DFT-PBEsol run on tetragonal Mg2HgZnS4 (space group #121), (100)-oriented surface, 14.2 Å slab finished: ionisation energy = 5.87 eV
DFT (r2SCAN) run on orthorhombic Cs2HgClBr3 (space group #71), (100)-oriented surface, 8.2 Å slab finished: ionisation energy = 5.43 eV
PBEsol+D3(BJ) run on tetragonal RbLiZnO2 (space group #119), (100)-oriented surface, 7.0 Å slab finished: ionisation energy = 4.37 eV
DFT (r2SCAN) run on tetragonal RbNaS (space group #129), (100)-oriented surface, 11.6 Å slab finished: ionisation energy = 3.79 eV
r2SCAN+D3(BJ) run on monoclinic HfTiSnS6 (space group #8), sheet, 2 monolayers (remark: doubtful) finished: ionisation energy = 6.75 eV
hybrid DFT (HSE06) run on Zr2S3Se, sheet finished: ionisation energy = 6.76 eV
PBEsol+D3 run on monoclinic Ag2TeS3 (space group #9), (010)-oriented surface, 11.4 Å slab finished: ionisation energy = 5.11 eV
DFT (LDA) run on MgGeN2 (space group I-42d), (110) surface, 5.0 Å film finished: ionisation energy = 5.21 eV
DFT-PBEsol run on monoclinic BaWN3 (space group #12), (001)-oriented surface, 12.4 Å slab finished: ionisation energy = 3.43 eV
SOGGA run on orthorhombic Cr2O3 (space group #71), (010)-oriented surface, 7.7 Å slab (remark: not the ground state) finished: ionisation energy = 3.91 eV
DFT-PBEsol run on CsH2N, (110) film, film thickness ~10 Å, plane indexed on the ordered lattice, Li replacing the outermost H atoms finished: ionisation energy = 1.60 eV
vdW-DF-cx run on monoclinic GaAlB2P4 (space group #8), (010)-oriented surface, 8.7 Å slab finished: ionisation energy = 5.50 eV